First-principles data

When Ag_Si in 3C-SiC (F-43m) (3C polytype, charge -1, spin 1, about C3v symmetry, nucleus: Si with 4 C at 1.81 to 1.90 Å, 3.8 Å from the atom with the most spin, mean of 3 alike) is calculated with DD-PBE0 on HSE06 geometries (remark: the isotropic part lacks core polarization), the ²⁹Si Fermi contact term is -3.79 MHz and the ²⁹Si anisotropic hyperfine parameter b (with A∥ = a + 2b) is -0.41 MHz. When C hopping between interstitial positions in Nb2N (P-31m) (at rest C takes a site of N and pushes that atom out, in the fastest direction, within the (001) plane, under 1 bar each of CH4 and H2, as if the solution stayed dilute and no compound formed) is calculated with RPBE + harmonic transition-state theory on rescaled r2SCAN geometries and vibrations (remark: not checked against measurements; the lowest interstitial has a host atom off its site, which may take a high barrier to reach; in the undisturbed crystal it would dissolve less, bind to vacancies more strongly and perhaps move faster; reaching this path from the most stable site may cost more; beyond the dilute limit, so only a formal value), the common logarithm of the permeability coefficient in atoms per metre per second at 400 °C is 0.5 and the common logarithm of the permeability coefficient in atoms per metre per second at 800 °C is 10.8. We ran rev-vdW-DF2 on an ordered monolayer of the carboxylic acid C11H5F17O2 (R-COOH → RCOO* + ½ H2, R = 1H,1H,2H,2H-perfluorodecyl) on bare CoSi2(111), ending in a Si-Co-Si trilayer (2.73 molecules per nm², 1 per cell) (remark: this kind of calculation missed its lab check; such changes were mostly too negative) and found that its work function change upon coating is -1.28 eV. When C bound to the Rh vacancy in RhSi (Pnma) (C next to 4 Si and 1 Rh, host Si displaced off the lattice sites, including the vacancy's formation, C taken from CH4 with release of H2, removed Rh referred to the pure element) is calculated with PBEsol on rescaled r2SCAN geometries (remark: not checked against measurements), the solution energy without ZPE correction is 5.72 eV and the impurity solution energy after r2SCAN zero-point correction is 5.19 eV.